Computed values

Q: What does LAK on r2SCAN geometries give for an O atom (bonded to 1 In, 1 Ga and 1 Zn at 1.88 to 2.30 Å) in low-density a-InGaZnO₄ model with ρ = 4.75 g·cm⁻³ (no defects, quench #8) (remark: such values missed their lab check; a learned potential made the glass)?
A: The ¹⁷O quadrupolar coupling constant C_Q is 4.82 MHz.